Q: What does r2SCAN give for CuVMoTeO8 (P-1)?
A: The signed distance to the hull of all other phases (positive above) is 36 meV per atom.

Task: estimate the r2SCAN result for Fe2Au (I4/mmm).
Answer: shear modulus 47 GPa and Young's modulus 128 GPa

Q: What does r²SCAN+U give for a native O interstitial in Eu3FeO6 (Cmc21)?
A: The E_b of one added O atom is -0.71 eV, the volume change on inserting one O atom is 10.9 Å³, the change in total magnetization of the cell upon insertion of one O atom is 0.00 μ_B and the magnitude of the volume change on inserting one O atom is 10.9 Å³.

Q: What does r2SCAN give for a (10-11)-oriented Mo2Tc2C3 surface (P-6m2)?
A: The surface formation energy is 3.36 J/m2.

Task: estimate the r²SCAN, against HSE06's band edges result for interstitial H in wurtzite BeTe.
Answer: defect donor level below the conduction band edge 2.21 eV, acceptor energy level E_A measured from the top of the valence band 0.70 eV, depth of the deepest CTL from the closest band edge 0.70 eV and formation energy of H_i⁺ at the VBM 1.67 eV

Task: estimate the derived from HSE06, and from the study of doping limits (r²SCAN, against HSE06's band edges) result for KSbO2 (C2/c).
Answer: energy difference between the n-type and p-type doping limits 2.47 eV

Q: What does r2SCAN give for TaAlSi (Fdd2)?
A: The total magnetic moment per atom is 0.00 μB per atom.

Task: estimate the r²SCAN+rVV10 result for a (0001)-oriented LuAlTeS2 surface (P-3m1) (remark: about 2.3 eV more on a face of like energy).
Answer: ionisation potential from a semi-local functional 5.16 eV and semi-local DFT electron affinity (EA) 3.06 eV